{"compound": "trigonal ZnLiCsF6", "space_group": "#149", "system": "+3% shear strain between [11-20] and [1-100]", "method": "PET-OMat-S (machine-learned potential)", "min. optical phonon freq. at Γ (imag. as negative) [cm^-1]": 39.85}
{"compound": "tetragonal LiCa2SrN", "space_group": "#123", "method": "PET-OMAD-S (machine-learned potential)", "min. optical phonon freq. at Γ (imag. as negative) [cm^-1]": 106.0}
{"compound": "hexagonal PbTe", "space_group": "#194", "system": "+0.8% uniaxial strain along [11-20]", "method": "DFT-HSE06", "min. optical phonon freq. at Γ (imag. as negative) [cm^-1]": -28.45}
{"compound": "Ag2ScGe", "space_group": "P4/mmm", "method": "DFT-HSE06", "min. optical phonon freq. at Γ (imag. as negative) [cm^-1]": 61.10}